Simulation summary

- bixbyite yttria, v_O, charge +1, spin 1/2, about C1 symmetry, nucleus: Y with 5 O at 2.16 to 2.29 Å, 3.71 Å from the atom with the most spin: PBEsol on HSE06 geometries (remark: hardly checked against measurements for such a metal; the orbital term is left out, and may be large; the isotropic part lacks core polarization) ⁸⁹Y isotropic hyperfine coupling constant -25.0 MHz, ⁸⁹Y dipolar hyperfine coupling constant T (A∥ = A_iso + 2T) -4.08 MHz